Calculated properties

* amorphous InGaZnO4, O atom (bonded to 3 In at 2.06 to 2.13 Å), defect-free, quenched sample 7: r²SCAN with semicore states (remark: such values missed their lab check; a learned potential made the glass; the sign means little, as η is near 1) quadrupole coupling C_Q of ¹⁷O 4.79 MHz
* amorphous multicomponent oxide with In, Ga and Zn cations in a mole ratio of 2:1:1, O atom (bonded to 3 In and 1 Ga; 3.03 Å from the defect) at an O vacancy (charge 0; the missing O was bonded to 2 In and 1 Ga; nearest metals Ga at 1.6 Å, In at 1.7 Å, In at 2.2 Å, Zn at 3.8 Å and In at 3.9 Å): DFT-r2SCAN (remark: such values missed their lab check; a learned potential made the glass) quadrupole coupling C_Q of ¹⁷O -3.46 MHz, field-gradient asymmetry η 0.11